Calculated properties

YPd4Zn8 (I4/mmm) by r²SCAN -> cell volume per atom 15.7 Å³ per atom